formula; symmetry; case; method; result
Ag9 Cu1; P4/mmm, no. 123; (101)-oriented surface, t_film = 8.5 Å; r²SCAN; "average nearest-neighbor distance 2.770 Å; height difference between the highest and lowest nuclei in the film 7.909 Å; minimum distance between any two atoms 2.607 Å"
HfGeO4 (hafnium germanate); P4/nbm, no. 125; (100)-oriented surface, t_film = 7.6 Å; HSE; "average nearest-neighbor distance 1.833 Å; height difference between the highest and lowest nuclei in the film 6.946 Å; minimum distance between any two atoms 1.763 Å"
Mg3Ir2RhIn3; P-62m; (10-10) surface, 6.6 Å film; r²SCAN; "average nearest-neighbor distance 2.675 Å; height difference between the highest and lowest nuclei in the film 5.129 Å; minimum distance between any two atoms 2.646 Å"
In3 Ir2; -; film with its surfaces parallel to the (0001) planes, about 11 Å thick, with zinc in place of the outermost indium; GGA-PBEsol; "average nearest-neighbor distance 2.605 Å; z_max − z_min of the atomic positions 8.866 Å; nearest-neighbour separation between a substitutional atom and the host film 2.515 Å"
Co1 Cu1 Ni2; P4/mmm, no. 123; (110)-oriented surface, t_film = 7.0 Å; GGA-PBEsol; "average nearest-neighbor distance 2.391 Å; height difference between the highest and lowest nuclei in the film 5.286 Å; minimum distance between any two atoms 2.366 Å"
Ag4 Al1 Cu3; R3m, no. 160; (11-20)-oriented surface, t_film = 5.6 Å; r²SCAN; "average nearest-neighbor distance 2.543 Å; height difference between the highest and lowest nuclei in the film 4.374 Å; minimum distance between any two atoms 2.411 Å"
SrPt2As2; P21/c; (001) surface, 13.3 Å film; r²SCAN; "average nearest-neighbor distance 2.612 Å; height difference between the highest and lowest nuclei in the film 11.61 Å; minimum distance between any two atoms 2.434 Å"
Ac1 At3; P63/m, no. 176; (0001)-oriented surface, t_film = 7.4 Å; HSE; "average nearest-neighbor distance 3.420 Å; height difference between the highest and lowest nuclei in the film 5.550 Å; minimum distance between any two atoms 3.374 Å"
B1 Hf4 In2 N1; P-3m1, no. 164; (10-10)-oriented surface, t_film = 8.6 Å; r²SCAN; "average nearest-neighbor distance 2.446 Å; height difference between the highest and lowest nuclei in the film 7.806 Å; minimum distance between any two atoms 2.184 Å"
NpI3; Cmcm; sheet, 2 layers; rVV10; "average nearest-neighbor distance 3.218 Å; z_max − z_min of the atomic positions 12.01 Å; average interlayer distance d 7.054 Å"
Ni1 Ru1 Y2; Fm-3m, no. 225; (110)-oriented surface, t_film = 9.5 Å; r²SCAN; "average nearest-neighbor distance 2.803 Å; height difference between the highest and lowest nuclei in the film 7.319 Å; minimum distance between any two atoms 2.733 Å"
Al1 Co2 Ge2; -; film with its surfaces parallel to the (0001) planes, ≈9-Å-thick layer with the outermost Ge substituted by Si, indices in the ordered crystal's lattice basis; GGA-PBEsol; "average nearest-neighbor distance 2.325 Å; z_max − z_min of the atomic positions 7.688 Å; nearest-neighbour separation between a substitutional atom and the host film 2.260 Å"
C2 Hf3; R-3m, no. 166; (11-20)-oriented surface, t_film = 8.2 Å; r²SCAN; "average nearest-neighbor distance 2.177 Å; height difference between the highest and lowest nuclei in the film 6.372 Å; minimum distance between any two atoms 2.099 Å"
Ca1 Cl6 Cs1 Mn1; C2, no. 5; (100)-oriented surface, t_film = 10.4 Å; HSE; "average nearest-neighbor distance 2.495 Å; height difference between the highest and lowest nuclei in the film 9.454 Å; minimum distance between any two atoms 2.210 Å"
SiN2; Pa-3; (110) surface, 4.7 Å film; HSE; "average nearest-neighbor distance 1.567 Å; height difference between the highest and lowest nuclei in the film 4.658 Å; minimum distance between any two atoms 1.406 Å"
SrRuSi2; P21/m; (010) surface, 8.1 Å film; r²SCAN; "average nearest-neighbor distance 2.531 Å; height difference between the highest and lowest nuclei in the film 6.773 Å; minimum distance between any two atoms 2.308 Å"